First-principles data

compound, space group, case, method, Curie temperature from linear response [K], measured
L12 MnNi3, -, transition: Curie, "r2SCAN linear response, Monte Carlo", 1527, Curie temperature 730 K (completely ordered)
Heusler Co2MnSb, Fm-3m, transition: Curie, "r2SCAN linear response, Monte Carlo", 1304, -